Calculations on B substituting for Si at the coincidence interface of Si-terminated CoSi2(111) with N-terminated WC-type TaN(0001) (substituting for Si 2.7 Å from the interface plane, one solute atom per 0.86 nm², matched at 7:12 surface cells, rotated by 10.9°, TaN strained by -2.2% and -2.2%) with DFT (r2SCAN) (remark: not checked against measurements; an idealized interface, with no sites tried inside the TaN; a lower structure may exist; the clean interface may be only metastable) yield a segregation energy from a substitutional site in bulk CoSi2 (negative if bound) of -0.79 eV.

Calculations on N migration by the interstitial mechanism in Ru2Al3 (I4/mmm) with DFT (r2SCAN) (remark: not checked against measurements; reaching this path from the most stable site may cost more) yield a migration barrier for diffusion within the (001) plane (without zero-point energy) of 1.38 eV and a migration barrier for diffusion within the (001) plane (with zero-point energy) of 1.35 eV.

Calculations on gaseous ZrMe⁺ (triplet, cation of: methylzirconium) with ωB97M-V//ωB97X-D3(BJ) (remark: the singlet is spin-contaminated, so the true gap is probably about twice this) yield an electronic energy of the singlet relative to the triplet of 0.17 eV.

Calculations on the elementary step SiHOC(CH3)(CHC(CH3)(O))* → SiOC(CH3)(CHC(CH3)(O))* + H* over the Mo(321) slab with harmonic transition-state theory on r²SCAN+rVV10//rev-vdW-DF2 (remark: the same calculation in rev-vdW-DF2 missed its lab check on barriers) yield a log10 of the forward rate constant in s⁻¹ (200 °C) of 13.0, a log10 of the forward rate constant in s⁻¹ (300 °C) of 13.1, a log10 of the forward rate constant in s⁻¹ (400 °C) of 13.1 and a log10 of the backward rate constant in s⁻¹ (300 °C, per site at unit coverages) of 7.9.

With DFT (PBEsol), we obtain for an extra N atom at an interstitial site in a stack of monoclinic HfO2(010) between W(110) electrodes (1.3 Å from the outermost atomic plane of the electrode at interface 1, 9.4×10¹³ cm⁻²) (remark: one site in one model; not checked against measurements) a formation energy at the electrode's Fermi level (against N2 molecules) of -2.86 eV.

Calculations on NaCl-type ZnO with Cd substituting 25% of the cations (fully relaxed Zn36Cd12O48 supercell, one special quasi-random structure) with HSE06 on r²SCAN+rVV10 geometries (remark: this method missed its lab check) yield a calculated band gap (counting any defect levels) of 1.94 eV.

Calculations on YAu2Si2 (yttrium gold silicide) (No. 139) (r2SCAN-relaxed structure) with LAK yield a product ρλ of resistivity and mean free path (constant mean free path, along a) of 18.4 ×10⁻¹⁶ Ω m², a product ρλ of resistivity and mean free path (constant mean free path, along c) of 16.2 ×10⁻¹⁶ Ω m² and a product ρλ of resistivity and mean free path (constant mean free path, from the conductivity's mean over directions) of 17.6 ×10⁻¹⁶ Ω m².

Calculations on gaseous CHFCl (name: chlorofluoromethyl radical) with ωB97X-D3(BJ) yield a Hirshfeld spin population on the F atom of 0.12 and a Hirshfeld spin population on the Cl atom of 0.16.

With ωB97M-V without VV10//ωB97X-D3(BJ), we obtain for gaseous SnH2 (name: tin dihydride) a dipole moment of 0.69 D.

Calculations on the gas-phase ligand exchange MoH2Cp2 + SiH2Cl2 → MoHCp2Cl + SiH3Cl with ωB97M-V//ωB97X-D3(BJ) yield a Eckart tunneling factor at the highest transition state (100 °C) of 1, a Eckart tunneling factor at the highest transition state (200 °C) of 1, a Eckart tunneling factor at the highest transition state (300 °C) of 1 and a Eckart tunneling factor at the highest transition state (400 °C) of 1.

Calculations on a Hf atom (in C10H9ClHf; bonded to 10 C and Cl, and to 3 W of the surface) of reacted HfCp2Cl2 (split into C10H9ClHf (on W), H (on W) and Cl (on W)) on pristine tungsten (110) substrate (adsorbed at a surface density of 0.88 × 10¹⁴ per cm²) with RPBE ΔSCF on r²SCAN+rVV10 geometries (remark: its lab check passed, but had no case like this; its calibration, in a metal, may not carry over; other products may be lower; less sure for a transition metal in a compound) yield a core-level Hf 4f7/2 binding energy (from the Fermi level, calibrated to one measured line) of 15.36 eV.

Calculations on an O atom (bonded to 1 Si at 1.62 Å and 1 Hf at 1.97 Å with an angle of 132°; 2.4 Å from the defect's centre; 1.5 Å into the amorphous SiO2 from the interface) at interstitial H (charge -1; 2.3 Å into the amorphous SiO2 from the interface) in a stack of a-HfO2/a-SiO2 stack with PBEsol ΔSCF on HSE06 geometries (remark: atoms' shifts narrowly missed their lab check; one small model of the interface; includes this model's interface dipole) yield a core-level O 1s binding-energy shift (relative to the mean line inside the amorphous HfO2 without the defect) of -0.14 eV, an initial-state part of the O 1s shift (relative to the mean line inside the amorphous HfO2 without the defect) of -0.86 eV and a final-state (screening) part of the O 1s shift (relative to the mean line inside the amorphous HfO2 without the defect) of 0.72 eV.

Calculations on the gas-phase reaction Rh(allyl)(chd) → Rh(chd) + allyl (chd: 1,3-cyclohexadiene) with PBE0-D3(BJ) (remark: not checked against measurements; a structure keeps a stray imaginary mode) yield a bond dissociation enthalpy at 298 K of 337.1 kJ/mol and a reaction entropy at 298 K and 1 bar of 201 J/(mol K).

Calculations on an In atom (bonded to 6 O; 2.69 Å from the defect) at an O vacancy (charge +2; the missing O was bonded to 3 In and 1 Ga; nearest metals In at 2.2 Å, In at 2.3 Å, Ga at 2.3 Å, In at 2.7 Å and In at 3.4 Å) in InGaZnO4 (amorphous, quench rate = 270 K/ps) with DFT (r2SCAN) (remark: not checked against measurements; a learned potential made the glass; the structure isn't a minimum in HSE06; without the cell's charged background, about 0.2 eV higher per unit of positive charge; with the core hole its sign may differ) yield an initial-state In 1s binding-energy shift (relative to its element's mean in the defect-free film) of 0.12 eV and an initial-state In 1s binding-energy shift (relative to the same atom without the defect) of -0.04 eV.

With ωB97M-V//ωB97X-D3(BJ), we obtain for gaseous ZnMe(PH3) (name: methyl(phosphine)zinc) (remark: not checked against measurements) an adiabatic electron affinity (the anion is in loosely held pieces) of 0.90 eV.

With RPBE, we obtain for interstitially dissolved carbon at the asymmetric 86° boundary between (8 -9 1 5) and (4 -3 -1 -15) facing planes in hcp ruthenium (site ranked 44 of 84 by stability with a machine-learned interatomic potential (1 = most stable), 0.97 solute atoms/nm²) (remark: not checked against measurements) a segregation energy from its most stable site in bulk Ru (negative if bound) of -0.58 eV.

With LAK, we obtain for Ni3B (nickel boride) (No. 62) (r2SCAN-relaxed structure, c < a < b) a mean Fermi velocity of 2.73 ×10⁵ m/s.

Calculations on the etch step (*Si)3SiF + HF(g) + NH3(g) → (*Si)2SiF2 + *SiH + NH3(g) (HF breaking the Si-Si back bond, with NH3 as the proton's relay) on mono-H-terminated Si(111), one H per top-layer Si (periodic surface cell, 1.15 nm² in area) with r²SCAN+rVV10 yield a length of the new Si-F bond in the product of 1.61 Å and a length of the new Si-H bond in the product of 1.50 Å.

With PW6B95-D3(BJ)//ωB97X-D3(BJ), we obtain for the gas-phase abstraction MoH2Cp2 + NH2 → MoHCp2 + NH3 (remark: the same calculation in ωB97M-V missed its lab check on transition metals' reaction enthalpies) a reaction enthalpy at 298 K of -165.4 kJ/mol.

Calculations on the vacancy–magnesium complex (V_Zn–Mg_Zn) in B4 ZnO (net charge -1, electron spin 1/2, roughly Cs local symmetry) with hybrid DFT (HSE06) yield a net spin on all the Mg atoms of 0.00 electrons, a net spin on all the O atoms of 0.98 electrons and a net spin on all the Zn atoms of 0.02 electrons.

With transition-state theory on rev-vdW-DF2//r²SCAN+rVV10, we obtain for the reaction O-H* + PH3 → O-PH2* + H2 on methylated amorphous SiO2 (a model of SiOCH), with 2.8 Si-CH3 and 1.4 OH per nm² (1.45 nm² cell, gas at 10 Pa) (remark: this method missed its lab check on sticking probabilities; one patch of a glass that a learned potential made; the slab may have a lower form) a Arrhenius activation energy of the reaction from the adsorbed state (250 °C) of 2.76 eV, a log10 of the rate constant of the reaction from the adsorbed state in s⁻¹ (250 °C) of -15.4, a log10 of the reverse rate constant in s⁻¹ (250 °C) of -12.8 and a log10 of the reaction probability per collision (250 °C) of -27.0.

Calculations on the gas-phase reaction YCp2(iBu) → YCp2 + iBu with ωB97M-V//PBE0-D3(BJ) (remark: not checked against measurements) yield a bond dissociation enthalpy at 298 K of 296.2 kJ/mol, a Gibbs energy of reaction at 298 K and 1 bar of 232 kJ/mol, a Gibbs energy of reaction at 500 K and 1 bar of 186 kJ/mol and a Gibbs energy of reaction at 700 K and 1 bar of 142 kJ/mol.

With PBEsol Born charges, we obtain for the cell's unreacted N-H bonds (19, held in place) around the step N-H* + Hf(MeCp)2Me(OMe) → N-Hf(MeCp)2(OMe)* + CH4 on β-Si3N4(0001) with 6.0 NH2 and 6.0 NH per nm² (1.5 nm² cell) (remark: not checked against measurements; rough, from few k-points) a summed infrared intensity of their stretches (before the step, field normal to the surface) of 226 km/mol.

With DFT (r2SCAN), we obtain for an O atom (bonded to 1 In and 2 Ga; 3.79 Å from the defect) at an O vacancy (charge 0; the missing O was bonded to 2 Ga and 1 Zn; nearest metals Zn at 1.6 Å, Ga at 1.6 Å, Ga at 1.6 Å, Ga at 3.1 Å and Ga at 3.3 Å) in amorphous indium gallium zinc oxide with an atomic ratio of In:Ga:Zn = 1:2:1 (remark: such values missed their lab check; a learned potential made the glass) a quadrupole coupling C_Q of ¹⁷O of 6.45 MHz and a field-gradient asymmetry η of 0.18.

With RPBE//rev-vdW-DF2, we obtain for the reaction Mo(N(CH3)2)N* + H* → MoN* + HN(CH3)2* on Mo/N-terminated β-Mo2N(001) (remark: this method puts whole depositions too far uphill) a reaction energy (each species adsorbed separately) of 0.77 eV.

Calculations on the gas-phase dissociative electron attachment e⁻ + CFClI → CClI + F⁻ with ωB97M-V//ωB97X-D3(BJ) (remark: not checked against measurements) yield a thermochemical threshold energy at 0 K of 0.96 eV.

Calculations on the reaction MoOCl4 → MoOCl3* + Cl* on bare Pt(111) (1.07 nm² cell, gas at 10 Pa) with transition-state theory on rev-vdW-DF2//r²SCAN+rVV10 (remark: this method missed its lab check on sticking probabilities; an upper limit; its electronic state is in doubt; no saddle was found) yield a log10 of the net rate per site in s⁻¹, ignoring competing reactions (150 °C) of 4.2, a log10 of the net rate per site in s⁻¹, ignoring competing reactions (250 °C) of 4.2, a log10 of the net rate per site in s⁻¹, ignoring competing reactions (350 °C) of 3.1 and a log10 of the net rate per site in s⁻¹, ignoring competing reactions (450 °C) of 0.9.

With transition-state theory on r²SCAN+rVV10, we obtain for the reaction Si-C + H2 → Si-H + H-C of one molecule with one Si-C bond in SiOCN glass (H atomic fraction 11%, model stoichiometry Si40O40N18C10H14) (scission of one 1.98 Å bond chosen for its low-energy product, with 3 O and 1 C around the attacked silicon and 2 H and 2 Si around the leaving carbon, whose other bonds lie 101°, 102° and 140° from it) (remark: not checked against measurements; the glass is a bond-switching model; other bonds change too; no tunnelling or back reaction) a log10 of the prefactor in s⁻¹ (including the zero-point term, 900 °C) of 9.2.

With r²SCAN+rVV10 on rescaled r²SCAN geometries, we obtain for H bound to a monovacancy in Ta (No. 229) (H at a site neighboring 5 Ta) a binding energy of interstitial H to the vacancy (positive if they attract, without zero-point energy) of 0.30 eV and a binding energy of interstitial H to the vacancy (positive if they attract, with zero-point energy from r2SCAN) of 0.39 eV.

With transition-state theory on optB88-vdW//r²SCAN+rVV10, we obtain for the reaction O-H* + Hf(NMe2)4 → O-Hf(NMe2)3* + HNMe2 (Hf(NMe2)4 = tetrakis(dimethylamido)hafnium) at a full inhibitor layer of aniline (bound by aniline + OH* → C6H6N* + H2O; 3.6 per nm²), less one molecule per cell, on wurtzite-type CoO(0001) surface with a bridging OH coverage of 5.7 nm⁻² (model of the native oxide of Co) (1.40 nm² supercell, gas pressure 10 Pa) (remark: not checked against measurements; the reference layer relaxed to a lower form; this method nearly closes the oxide's gap; with estimated vibrations) a log10 of the rate constant of the reaction from the adsorbed state in s⁻¹ (250 °C) of 1.4.

With scalar-relativistic ωB97M-V, we obtain for the iodine–lutetium neutral-atom pair in isolation (lowest-energy state found, zero impact parameter, as a function of c.m. collision energy) (remark: not checked against measurements) a distance of closest approach (at 1 eV) of 2.069 Å, a distance of closest approach (at 3 eV) of 1.993 Å, a distance of closest approach (at 10 eV) of 1.822 Å, a distance of closest approach (at 30 eV) of 1.583 Å, a distance of closest approach (at 100 eV) of 1.265 Å and a distance of closest approach (at 300 eV) of 0.994 Å.

Calculations on antimony incorporated on the lead sublattice (Sb_Pb) in macedonite (PbTiO3) (Δμi = 0 for all elements, relative to the elemental phases) with rev-vdW-DF2 with HSE06 band edges (remark: not checked against measurements) yield a formation energy with Fermi level in mid gap of 0.24 eV and a most stable charge with Fermi level in mid gap of 1 e.